crystal  symmetry  system  functional  remark  result
polar orthorhombic HfO₂ (space group Pca2_1) with 6.25% of the cations replaced by Y and 6.25% by Ta  -  (001) film at +2% biaxial strain, one quasi-random Hf28Y2Ta2O64 cell, single domain, axis 1 the long one and 3 along the polarization as counted from fluorite  r²SCAN+rVV10  not checked against measurements  effective piezoelectric coefficient d33,f of a clamped film along the film normal -5.97 pm/V
O⁻ formation from gaseous MnO₃ by electron-induced ion-pair dissociation, leaving MnO₂⁺  -  -  r²SCAN-D4//ωB97X-D3(BJ)  not checked against measurements; the double hybrid and the other functionals disagree; a ground state's spin is unsure  thermodynamic energy threshold E_thr at 0 K 13.09 eV
an O vacancy near the interface of SiO2 on Si0.75Ge0.25(001) strained to Si  -  0.9 Å into the Si0.75Ge0.25 from interface 1, total charge 0, reaction: Si-Si + HF → Si-F + H-Si  HSE06 hybrid DFT  one path at one site in one model; the reactants have a lower arrangement; not checked against measurements  formation energy of the initial state from the neutral site and gas-phase HF 0.16 eV
surface reaction N(CH₃)₂_ads → CH₃NCH₂_ads + H_ads on CoAl(110), Al/Co termination  -  -  rev-vdW-DF2  not checked against measurements  reaction energy for separately adsorbed reactants and products -0.84 eV
clean Co(0001)  -  reaction MoCp2H2 → MoH(C5H5)2* + H* (MoCp2H2 = bis(cyclopentadienyl)dihydridomolybdenum), 0.84 nm² cell  RPBE//r²SCAN+rVV10  not checked against measurements  reaction energy from the separated reactants to the adsorbed products, with the surface annealed 0.38 eV
L10 PdCd  -  -  RPBE + Boltzmann transport  the same calculation in r2SCAN missed its lab check  phonon-limited electrical resistivity along a at 295 K 5.00 micro-ohm cm; electrical resistivity due to phonon scattering at 295 K, current along c 2.50 micro-ohm cm; ρ_ph,avg at 295 K (average over directions) 3.75 micro-ohm cm
monoclinic hafnium dioxide  -  Si–C defect pair (Si_Hf–C_O), charge +1, spin 1/2, on the O site with 4 Hf at a mean 2.20 Å, about C1 symmetry, nucleus: O with 3 Hf at 2.06 to 2.16 Å, 2.85 Å from the atom with the most spin  PBEsol on HSE06 geometries  this charge is never the stable one  Fermi contact hyperfine coupling a_iso of ¹⁷O -4.95 MHz; oxygen-17 anisotropic hyperfine constant b, defined by A∥ = a + 2b -1.62 MHz; oxygen-17 quadrupole coupling constant (QCC) 0.89 MHz; Voronoi spin population of the atom 0.012 electrons
wurtzite Al0.67Sc0.33N with La on 8.33% of the cation sites  -  (0001) film at -1% biaxial strain, one quasi-random Al28Sc16La4N48 cell, lowest unconstrained path found for polarization reversal in 48 formula units  r2SCAN meta-GGA  not checked against measurements  ferroelectric switching barrier 57.4 meV per formula unit
LaNiGa  P2₁/c  r2SCAN structure, axes a < b < c  r²SCAN + Boltzmann transport with a constant mean free path  not checked against measurements  three-axis average of the transverse orbital MR at a field-mean free path product of 100 T nm 2.9 %; three-axis average of the transverse orbital MR at a field-mean free path product of 1000 T nm 79 %; orbital contribution to the longitudinal magnetoresistance at Bλ = 100 T nm, averaged over x, y and z 1.3 %; orbital contribution to the longitudinal magnetoresistance at Bλ = 1000 T nm, averaged over x, y and z 22 %
amorphous In-Zn-O with In:Zn = 5:1  -  O atom (bonded to 3 In and 1 Zn at 1.92 to 2.31 Å), defect-free, quenched sample 2  r²SCAN with semicore states  such values missed their lab check; a learned potential made the glass  ¹⁷O C_Q -2.38 MHz
NF₃ adsorption complex on OH-covered amorphous InGaZnO₄, with 6.9 OH groups/nm²  -  coverage 0.86 per nm², reacted: split into NOF (with O from the surface, unbound), F (on Ga and Zn) and F (on Ga), 2 F-N bonds opened  RPBE-D3//r²SCAN+rVV10  not checked against measurements; one small patch, and a learned potential made the glass; the surface is metastable, as it has a lower form; other products may be lower  reactive adsorption energy relative to the gas-phase molecule (negative = exothermic) -4.38 eV
iridium  -  substitutional Cu impurity (Cu_Ir)  r2SCAN meta-GGA  the same calculation in PBEsol missed its lab check  diagonal component of the isotropic elastic dipole tensor, P_11 = P_22 = P_33 (positive for lattice expansion) -4.4 eV
polar orthorhombic (Pca21) Hf₀.₅Zr₀.₅O₂ with La on 6.25% of the cation sites and compensating vacancies on 1.56% of the O sites  -  clamped to the polar phase's (001) plane at +1% biaxial strain, in its own lowest orientation, one quasi-random Hf15Zr15La2O63 cell  r²SCAN+rVV10  -  effective coordination number around La 6.5; mean bond distance of La to its bonded neighbours 2.397 Å; effective coordination number around Hf 6.7; mean bond distance of Hf to its bonded neighbours 2.135 Å; effective coordination number around Zr 6.5; mean bond distance of Zr to its bonded neighbours 2.143 Å
dissociation of adsorbed EtCp into cyclo[C(CHCH₃)CHCHCHCH]* and H* on the Ru(10-11) surface  -  -  harmonic transition-state theory on rev-vdW-DF2  this method missed its lab check on barriers  log10 k_fwd (s⁻¹) at 200 °C 13.0; log10 k_fwd (s⁻¹) at 300 °C 13.1; log10 k_fwd (s⁻¹) at 400 °C 13.1; log10 k_b (s⁻¹ per site, unit coverages) at 300 °C 6.8
adsorbate-free buckled-dimer Si(100)-p(2×2) surface  -  one impact of a neutral 75 eV Ar atom, incident along the normal, aimed at a point 0.1 Å from the highest Si atom, on a line that passes 0.10 Å from Si at the top and 1.82 Å from Si 1.4 Å below the top, slab at 0 K, depths below the host's highest atom, negative above it  r²SCAN molecular dynamics  one trajectory, not a mean  increase in potential energy at t = 0.7 fs 0.02 eV; increase in potential energy at t = 4.1 fs 0.19 eV; increase in potential energy at t = 7.5 fs 1.12 eV; increase in potential energy at t = 11 fs 3.98 eV; increase in potential energy at t = 14.7 fs 23.51 eV; increase in potential energy at t = 16.4 fs 29.70 eV
amorphous In-Zn-O with In:Zn = 1:3  -  O atom (bonded to 1 In and 3 Zn; 3.16 Å from the defect) at an O vacancy holding one H (charge -1; as H on metal; the missing O was bonded to 1 In and 3 Zn; nearest metals Zn at 1.5 Å, Zn at 1.7 Å, Zn at 1.8 Å, Zn at 2.6 Å and Zn at 2.9 Å)  HSE06 on r²SCAN geometries  such values missed their lab check; a learned potential made the glass; metals trap two of the electrons, and in HSE06 such forms are almost never as stable as charge +1  ¹⁷O C_Q -0.93 MHz